Calculated properties

crystal  theory  remark  insulator density [g/cm³]  insulator's optical permittivity
a-Nb$_{0.6}$Dy$_{0.4}$O$_{2.1}$/4H-SiC  r²SCAN  a learned potential made the glass  5.31  3.80